Simulation summary

r²SCAN run on GaZnIr (space group No. 43), (113) slab finished: surface formation energy = 1.5 J/m2
PBEsol run on Al4Ag6SrGe2O12 (space group No. 12), compare: mixture finished: V_PBEsol = 12.34 Å³/atom, formation energy calculated with the PBEsol functional = -1.934 eV/atom
r2SCAN+U run on MnMgF4 (space group No. 14) finished: compression modulus = 97 GPa
HSE06, on the structure from r2SCAN+rVV10 run on PbS2 (space group Pa-3) finished: electronic contribution to the relative permittivity at the HSE06 level = 7.92